Calculated properties

## GdAl3 in Pm-3m
r2SCAN results
density: 5.12 g/cm³
cohesive energy: 4.12 eV/atom
states at Fermi level: 0.265 per eV per atom
experimental value: GdAl3 (hexagonal, P63/mmc): density 4.96 g/cm³

## Cu6Zn3As4S12 in R3
r2SCAN results
density: 4.39 g/cm³
energy above competing phases: 34 meV/atom
cohesive energy: 3.41 eV/atom
experimental value: density 4.3 g/cm³ (nowackiite, single crystal, calculated from cell, X-ray)

## RbBi2IF6 in Cmmm
r²SCAN+rVV10 results
density: 6.25 g/cm³
energy above competing phases: 13 meV/atom
cohesive energy: 3.74 eV/atom

## ThCBr in P21/c
r²SCAN+rVV10 results
density: 7.62 g/cm³
energy above competing phases: -86 meV/atom
cohesive energy: 6.44 eV/atom
states at Fermi level: 0.20 per eV per atom